| Crystal | Functional | net change in energy since the start [eV] |
|---|---|---|
| Si: the Si(001) surface with 1 As, 2 Cl and 2 H added, structure 2ea2e0 | PBEsol | -0.81 |